Ti2CoIrGe2 (Pmc21); PET-OMat-S (machine-learned potential); shear sound speed (polycrystalline) 2.731 km s⁻¹; ΘD (elastic) 371.9 K